Simulation summary

We ran PBEsol on interstitial P in BN [F-43m] (charge +3) (remark: from a small supercell, whose images affect the defect strongly) and found that its P-N bond length (3 nearest N atoms) is 1.68 angstrom, its k$_{stretch}$(P–N) for the 3 nearest N atoms is 20.1 eV/Å², its P–N distance (4th nearest N atom) is 1.79 angstrom, its P–N stretching force constant for the 4th nearest N atom is 6.7 eV/Å², its distance between P and its nearest B neighbour is 1.92 angstrom and its P–B stretching force constant for the nearest B atom is 10.8 eV/Å².